crystal  symmetry  case  functional  remark  arsenic-75 quadrupolar coupling constant CQ [MHz]  Voronoi spin population of the atom [electrons]
zinc-blende GaAs  F-43m  vacancy of As next to interstitial H, charge +1, spin 1/2, about Cs symmetry, nucleus: As with 4 Ga at 2.44 to 2.46 Å, 2.46 Å from the atom with the most spin  PBEsol on HSE06 geometries  this charge is never the stable one  23.9  0.063